WMo (space group Pmmm), -4.5% biaxial strain in the (100) plane by MACE-MPA-0 (machine-learned potential) => strain-induced change in total energy 132.7 meV per atom, mean in-plane normal stress in the tension-positive convention -29.72 GPa